At the DFT-HSE06 level, a Si DB (O_3 back-bonds) with added F, SiO₂/Si(001) interface model 2 (within non-crystalline SiO₂, 2.6 Å from interface no. 1) (remark: one site in one model; the site was built around H, so may be tight; a lower structure may be missing; not checked against measurements) shows a F binding energy (positive if bound) relative to interstitial F 5.4 Å into amorphous SiO₂, Fermi level at mid-gap of Si of 3.91 eV and a F passivation (binding) energy vs. interstitial F at 5.4 Å depth in amorphous SiO₂, E_C − E_F = 0 in Si, positive if bound of 3.35 eV.